Crystal; Space group; Method; D(EF) [per eV per atom]
YHfNi2Al4; Amm2; DFT (r2SCAN); 0.26